Calculated properties

Ca3ZnAl3Ge2 (P-62m), neutral Ca vacancy, 27-atom cell, from the pure elements
functional: OFR2
remark: doubtful: it includes the strain energy of another functional's geometry
defect formation energy: 2.47 eV

Ti5Sb3 (I4/mcm), (101) surface, 9.6 Å film
functional: MS-B86bl
remark: doubtful: it includes the strain energy of another functional's geometry
surface energy per unit area: 0.99 J m-2

antimony sulfobromide (SbSBr) (C2/m), point defect v_Br (q = 0), 36-atom supercell, elemental reference states
functional: LDA
remark: doubtful: it includes the strain energy of another functional's geometry
defect formation energy: 2.56 eV

indium(I) selenide (In2Se) (P63/mmc), point defect Pb_In, 1 out of 16
functional: r²SCAN+SOC
DOS near EF (about ±0.4 eV): 0.327 states/eV per atom

Ga2Al5N7 (C2/m)
functional: PBEsol
lowest zone-center optical phonon frequency (negative if imaginary): 191.5 1/cm

ZrVO4F (C2/m), point defect Va_F (q = 0), cell size N_atoms = 28
functional: r2SCAN
total magnetic moment per cell: 1 Bohr magnetons
max. atomic spin moment ms: 0.324 Bohr magnetons

Nb4Au (C2/m), (100) surface, 20.2 Å film
functional: PBEsol
WF: 3.61 eV

HfPt2S3Se3, point defect Te_S (site 2 of 3) in a sheet, 1 out of 9
functional: TM
remark: doubtful: it includes the strain energy of another functional's geometry
substitutional energy: -0.08 eV